Computed values

Molybdenum atoms randomly occupying tungsten lattice sites in W (Im-3m) (25.0 for every 100 atomic sites of the perfect crystal) was studied in r2SCAN on PBEsol geometries, where its approximate relative contribution of tungsten to the PDOS at EF equals 72 % and its approximate relative contribution of molybdenum to the PDOS at EF equals 28 %.